Compound  Symmetry  System  Functional  Result  expt.
Ti$_4$C$_3$N  R$\bar{3}$m, rhombohedral  -  r²SCAN+DMFT at 600 K with a fixed double counting, paramagnetic  DMFT bandgap E$_g$ in the PM phase 0.0 eV; DMFT mass enhancement 1.08; DMFT Sommerfeld coefficient per mole of formula units 3.6 mJ/(mol K²); largest equal-time local moment ⟨m_z²⟩^(1/2) from dynamical mean-field theory (DMFT) 1.48 μ_B; largest long-lived local moment along one axis in paramagnetic DMFT 0.00 μ_B  -
Mn2NbAl  Fm-3m  double counting: fixed, bands: r2scan, kelvin: 600  r²SCAN+DMFT at 600 K with a fixed double counting, paramagnetic  DMFT bandgap E$_g$ in the PM phase 0.0 eV; largest long-lived local moment along one axis in paramagnetic DMFT 1.21 μ_B; largest equal-time local moment ⟨m_z²⟩^(1/2) from dynamical mean-field theory (DMFT) 2.26 μ_B  -
Fe4RhPd  P3m1  double counting: fixed, bands: r2scan, kelvin: 600  r²SCAN+DMFT at 600 K with a fixed double counting, paramagnetic  DMFT bandgap E$_g$ in the PM phase 0.0 eV; largest long-lived local moment along one axis in paramagnetic DMFT 2.63 μ_B; largest equal-time local moment ⟨m_z²⟩^(1/2) from dynamical mean-field theory (DMFT) 2.83 μ_B  -
Ti2Co3CuGa2  P4/nmm  double counting: fixed, bands: pbesol, kelvin: 600  PBEsol+DMFT at 600 K with a fixed double counting, paramagnetic  DMFT bandgap E$_g$ in the PM phase 0.0 eV; DMFT mass enhancement 1.63; DMFT Sommerfeld coefficient per mole of formula units 24.8 mJ/(mol K²); largest long-lived local moment along one axis in paramagnetic DMFT 0.38 μ_B; largest equal-time local moment ⟨m_z²⟩^(1/2) from dynamical mean-field theory (DMFT) 1.61 μ_B  -
NbPS  Immm, orthorhombic  -  r²SCAN+DMFT at 600 K with a fixed double counting, paramagnetic  DMFT bandgap E$_g$ in the PM phase 0.0 eV; DMFT mass enhancement 1.07; DMFT Sommerfeld coefficient per mole of formula units 3.1 mJ/(mol K²); largest equal-time local moment ⟨m_z²⟩^(1/2) from dynamical mean-field theory (DMFT) 1.65 μ_B; largest long-lived local moment along one axis in paramagnetic DMFT 0.05 μ_B  band gap = 0 eV (a metal, no gap)
Nb$_5$CrC$_5$  Cm, monoclinic  double counting: fixed, bands: pbesol, kelvin: 600  PBEsol+DMFT at 600 K with a fixed double counting, paramagnetic  DMFT bandgap E$_g$ in the PM phase 0.0 eV; DMFT mass enhancement 1.66; DMFT Sommerfeld coefficient per mole of formula units 19.8 mJ/(mol K²); largest long-lived local moment along one axis in paramagnetic DMFT 1.16 μ_B; largest equal-time local moment ⟨m_z²⟩^(1/2) from dynamical mean-field theory (DMFT) 2.28 μ_B  -
V2RuRhAs2  P-4m2  double counting: fixed, bands: pbesol, kelvin: 600  PBEsol+DMFT at 600 K with a fixed double counting, paramagnetic  DMFT bandgap E$_g$ in the PM phase 0.0 eV; DMFT mass enhancement 1.43; DMFT Sommerfeld coefficient per mole of formula units 23.7 mJ/(mol K²); largest long-lived local moment along one axis in paramagnetic DMFT 0.46 μ_B; largest equal-time local moment ⟨m_z²⟩^(1/2) from dynamical mean-field theory (DMFT) 1.90 μ_B  -
L12 Pd$_3$Pb  -  double counting: fixed, bands: r2scan, kelvin: 600  r²SCAN+DMFT at 600 K with a fixed double counting, paramagnetic  DMFT bandgap E$_g$ in the PM phase 0.0 eV; DMFT mass enhancement 1.00; largest long-lived local moment along one axis in paramagnetic DMFT 0.00 μ_B; largest equal-time local moment ⟨m_z²⟩^(1/2) from dynamical mean-field theory (DMFT) 0.64 μ_B  -